DFT results

[DFT (r2SCAN)] Ni-Pd-Zn compound Ni2Pd8Zn (space group No. 12): Zn NQCC (absolute value) = 3.15 MHz, position of the highest-frequency peak in the zinc NQR spectrum = 0.926 MHz
[r2SCAN+rVV10] C22H26N4O2S2 (space group P-1): S NQCC (absolute value) = 34.3 MHz, position of the highest-frequency peak in the sulfur NQR spectrum = 18.7 MHz
[DFT (r2SCAN)] Ti2MoAl3 (space group Cmmm): Mo NQCC (absolute value) = 0.333 MHz, position of the highest-frequency peak in the molybdenum NQR spectrum = 0.100 MHz
[DFT (r2SCAN)] cobalt nickel indium nitride (Co2NiInN) (space group No. 123): Ni NQCC (absolute value) = 14.7 MHz, position of the highest-frequency peak in the nickel NQR spectrum = 7.34 MHz, main component Vzz of the EFG tensor at In = -0.80 ×10²¹ V/m², asymmetry parameter η of the In EFG tensor = 0.00, In NQCC (absolute value) = 15.0 MHz, position of the highest-frequency peak in the indium NQR spectrum = 2.49 MHz
[DFT (r2SCAN)] Hf-Ru-Ga compound HfRuGa (space group No. 189): Ga NQCC (absolute value) = 20.6 MHz, position of the highest-frequency peak in the gallium NQR spectrum = 10.6 MHz
[r2SCAN+rVV10] tantalum vanadium telluride (TaV2Te6) (space group No. 12): V NQCC (absolute value) = 4.93 MHz, position of the highest-frequency peak in the vanadium NQR spectrum = 1.02 MHz
[r2SCAN+rVV10] Ba-Au-Bi compound BaAuBi (space group No. 109): Bi NQCC (absolute value) = 589 MHz, position of the highest-frequency peak in the bismuth NQR spectrum = 97.9 MHz
[DFT (r2SCAN)] scandium nickel boride (Sc4NiB14) (space group No. 128): Ni NQCC (absolute value) = 18.3 MHz, position of the highest-frequency peak in the nickel NQR spectrum = 9.17 MHz